Ti5MnFe6 in Immm / r²SCAN / local magnetic moment on Mn 3.27 μB
Pt5Co4 in No. 139 / r²SCAN / local magnetic moment on Co 2.19 μB
Sr5Ag2In in I4/mcm / r²SCAN / local magnetic moment on In -0.06 μB
VNpRbO6 in No. 5 / r²SCAN / local magnetic moment on Np 0.80 μB
TiCrMg2N4 in No. 10 / r²SCAN / local magnetic moment on Cr 1.95 μB / local magnetic moment on Ti 0.07 μB
Au6PdTi in No. 12 / r²SCAN / local magnetic moment on Ti 0.35 μB
Pd3TiLa2As4 in No. 115 / r²SCAN / local magnetic moment on La 0.05 μB / local magnetic moment on Ti 0.89 μB
Ru2YBa3O9 in No. 164 / r²SCAN / local magnetic moment on Ru 1.32 μB